Compound	Symmetry	Functional	Result
Pt₂NiZr	I4/mmm	PBEsol	phonon-limited resistivity at 300 K along the best direction 14.69 μΩ cm; ratio of the highest to the lowest resistivity by direction 1.01; phonon-limited resistivity at 77 K by Ziman's formula 2.53 μΩ cm; rise of the phonon-limited resistivity with temperature at 300 K 0.35 % per K; Drude lifetime of the electrons at 300 K 19.7 fs; plasma energy in PBEsol 4.11 eV
Pd₂SrGe₂	I4/mmm	r2SCAN	phonon-limited resistivity at 300 K along the best direction 24.75 μΩ cm; ratio of the highest to the lowest resistivity by direction 1.40; phonon-limited resistivity at 77 K by Ziman's formula in r2SCAN 6.39 μΩ cm; rise of the phonon-limited resistivity with temperature at 300 K in r2SCAN 0.345 % per K; Drude lifetime of the electrons at 300 K in r2SCAN 5.4 fs; plasma energy in r2SCAN 5.43 eV